Task: estimate the r2SCAN result for tetragonal AlPd7Ge2 [I4/mmm].
Answer: quadrupole coupling size (Ge) 4.35 MHz and highest NQR line (Ge) 0.725 MHz

Q: What does r2SCAN give for rhombohedral Ni15Mn2La2 [R-3m]?
A: The quadrupole coupling size (Mn) is 37.2 MHz and the highest NQR line (Mn) is 11.2 MHz.